Simulation summary

With GGA-PBEsol, we obtain for a zinc substitutional on indium in ordered Zr3In0.5Al0.5 (P4/mmm) (1 in 4) a substitution energy of 0.52 eV. With PET-OMat-S (machine-learned potential), we obtain for HfNi2Te3 (C2/m) (remark: without LO-TO splitting) a top optical phonon of 221 cm⁻¹. With r²SCAN, we obtain for DyNiIn2 (Cmcm) a volume of 20.9 Å³ per atom. With HSE, we obtain for the (100) surface of Co2PtSi2 (P4/mbm) (6.6 Å film) a net moment of 0.54 μB per atom. With MACE-MPA-0 (machine-learned potential), we obtain for a magnesium substitutional on bismuth in CaBi2O4 (C2/m) (1 in 8) a substitution energy of -1.56 eV. With r²SCAN, we obtain for the (0 1 0) GaO surface (Immm) (6.0 Å film) a theoretical smallest direct gap of 2.586 eV. With HISS, we obtain for the (0 1 0) InAl3As3Sb surface (Cm) (6.3 Å film) a theoretical smallest direct gap of 1.141 eV. When SnO2 (P42/mnm) is measured, the electron affinity is 4.8 eV. Calculations on the (0 0 1) SnO2 surface (Fd-3m) (8.9 Å film) with GGA-PBEsol yield an electron affinity of 5.22 eV. Calculations on the (0 1 0) Zr2O surface (Pnnm) (8.5 Å film) with r²SCAN yield a surface energy of 2.53 J/m². With HISS, we obtain for the (11-20) Sc2Au4ZnGa surface (R-3m) (11.5 Å film) a work function of 4.32 eV. With vdW-DF2, we obtain for a zinc substitutional on gallium (site 3 of 4) in ordered GaAs0.5Sb0.5 (Pmn2_1) (1 in 16) (remark: doubtful: it includes the strain energy of another functional's geometry) a substitution energy of 0.25 eV. Calculations on the (11-20) surface of Ti2SnN (R3m) (4.6 Å film) with HSE12s yield a density of states within about 0.2 eV of the Fermi level of 0.495 states/eV per atom. Calculations on a sheet of CdHgAsBr (Pmma) (1 layer) with rVV10 yield an ionization potential of 5.72 eV. Calculations on the (0 1 0) MgBi2O4 surface (C2/m) (6.7 Å film) with HSEsol yield an ionization potential of 6.10 eV. Calculations on Ir4MgCd2Si (Amm2) with HSE yield a volume of 15.0 Å³ per atom. Calculations on an antimony substitutional on nickel in double perovskite La2NiRuO6 (1 in 4) with HSE (remark: doubtful: the k-mesh, or the interpolation on it, may be too coarse) yield a theoretical gap between filled and empty levels of 0.051 eV.